DFT results

1. AsIn3O4 (space group P63): r2SCAN bulk modulus B0 15 GPa
2. HgMg2O3 (space group C2/c): PET-OMat-S+D3(BJ) (machine-learned potential) bulk modulus B0 136 GPa
3. Zr4Si4SeS3 (space group I4mm): r2SCAN bulk modulus B0 118 GPa
4. BaCa2MgO (space group P4/mmm): WC bulk modulus B0 40 GPa